Computed values

NaCaMn2(HPO4)2(PO4) (space group C2/c) | r2SCAN+U | single-axis rms displacement u_rms (Na, 298 K): 0.143 Å | single-axis rms displacement u_rms (Ca, 298 K): 0.092 Å | single-axis rms displacement u_rms (Mn, 298 K): 0.083 Å | single-axis rms displacement u_rms (H, 298 K): 0.144 Å | single-axis rms displacement u_rms (P, 298 K): 0.073 Å | single-axis rms displacement u_rms (O, 298 K): 0.098 Å
ordered Ge0.3125Si0.6875 (space group Cm) | r2SCAN meta-GGA | single-axis rms displacement u_rms (Ge, 298 K): 0.080 Å | single-axis rms displacement u_rms (Si, 298 K): 0.080 Å
Cs2Sn3Sb2S10 (space group P21/c) | r2SCAN+rVV10 | single-axis rms displacement u_rms (Cs, 298 K): 0.166 Å | single-axis rms displacement u_rms (Sn, 298 K): 0.125 Å | single-axis rms displacement u_rms (Sb, 298 K): 0.133 Å | single-axis rms displacement u_rms (S, 298 K): 0.137 Å
sillimanite-type FLiO4SZn | r2SCAN meta-GGA | single-axis rms displacement u_rms (Li, 298 K): 0.139 Å | single-axis rms displacement u_rms (Zn, 298 K): 0.100 Å | single-axis rms displacement u_rms (S, 298 K): 0.084 Å | single-axis rms displacement u_rms (O, 298 K): 0.116 Å | single-axis rms displacement u_rms (F, 298 K): 0.102 Å
Zr4Pt2N (space group Fd-3m) | r2SCAN meta-GGA | single-axis rms displacement u_rms (Zr, 298 K): 0.071 Å | single-axis rms displacement u_rms (Pt, 298 K): 0.085 Å | single-axis rms displacement u_rms (N, 298 K): 0.071 Å
Sr2PrSbO6 (space group P21/c) | r2SCAN meta-GGA | single-axis rms displacement u_rms (Sr, 298 K): 0.090 Å | single-axis rms displacement u_rms (Pr, 298 K): 0.069 Å | single-axis rms displacement u_rms (Sb, 298 K): 0.055 Å | single-axis rms displacement u_rms (O, 298 K): 0.095 Å
GaHfPd (space group P-62c) | r2SCAN meta-GGA | single-axis rms displacement u_rms (Hf, 298 K): 0.073 Å | single-axis rms displacement u_rms (Pd, 298 K): 0.081 Å | single-axis rms displacement u_rms (Ga, 298 K): 0.089 Å
CaPSbSrZn (space group Cmc2_1) | r2SCAN+rVV10 | single-axis rms displacement u_rms (Sr, 298 K): 0.103 Å | single-axis rms displacement u_rms (Ca, 298 K): 0.118 Å | single-axis rms displacement u_rms (Zn, 298 K): 0.118 Å | single-axis rms displacement u_rms (Sb, 298 K): 0.099 Å | single-axis rms displacement u_rms (P, 298 K): 0.095 Å
MnO8Se2Sr (space group R-3) | r2SCAN+U | single-axis rms displacement u_rms (Sr, 298 K): 0.131 Å | single-axis rms displacement u_rms (Mn, 298 K): 0.099 Å | single-axis rms displacement u_rms (Se, 298 K): 0.088 Å | single-axis rms displacement u_rms (O, 298 K): 0.120 Å
MgPrPt (space group P-62m) | r2SCAN meta-GGA | single-axis rms displacement u_rms (Pr, 298 K): 0.097 Å | single-axis rms displacement u_rms (Mg, 298 K): 0.105 Å | single-axis rms displacement u_rms (Pt, 298 K): 0.101 Å
B2Ba2CaS6 (space group C2/m) | r2SCAN meta-GGA | single-axis rms displacement u_rms (Ba, 298 K): 0.121 Å | single-axis rms displacement u_rms (Ca, 298 K): 0.113 Å | single-axis rms displacement u_rms (B, 298 K): 0.103 Å | single-axis rms displacement u_rms (S, 298 K): 0.124 Å
manganochromite (Cr2MnO4) | r2SCAN+U | single-axis rms displacement u_rms (Mn, 298 K): 0.071 Å | single-axis rms displacement u_rms (Cr, 298 K): 0.057 Å | single-axis rms displacement u_rms (O, 298 K): 0.068 Å
LiSrFeF6 (space group P21/c) | r2SCAN+U | single-axis rms displacement u_rms (Li, 298 K): 0.132 Å | single-axis rms displacement u_rms (Sr, 298 K): 0.093 Å | single-axis rms displacement u_rms (Fe, 298 K): 0.089 Å | single-axis rms displacement u_rms (F, 298 K): 0.122 Å
Ba2CoCu2O2S2 (space group I4/mmm) | r2SCAN meta-GGA | single-axis rms displacement u_rms (Ba, 298 K): 0.084 Å | single-axis rms displacement u_rms (Cu, 298 K): 0.138 Å | single-axis rms displacement u_rms (Co, 298 K): 0.079 Å | single-axis rms displacement u_rms (O, 298 K): 0.098 Å | single-axis rms displacement u_rms (S, 298 K): 0.095 Å
CaMg2NSb (space group P4/mmm) | r2SCAN meta-GGA | single-axis rms displacement u_rms (Ca, 298 K): 0.079 Å | single-axis rms displacement u_rms (Mg, 298 K): 0.108 Å | single-axis rms displacement u_rms (Sb, 298 K): 0.090 Å | single-axis rms displacement u_rms (N, 298 K): 0.079 Å
Mg3Nb6O11 (space group P-3m1) | r2SCAN meta-GGA | single-axis rms displacement u_rms (Mg, 298 K): 0.069 Å | single-axis rms displacement u_rms (Nb, 298 K): 0.051 Å | single-axis rms displacement u_rms (O, 298 K): 0.069 Å